Computed values

MACE-MPA-0 (machine-learned potential) gives Ba2Au2SnAs [P-6m2] a frequency of the lowest Γ-point optical mode (negative values denote imaginary frequencies) of 41.61 cm⁻¹.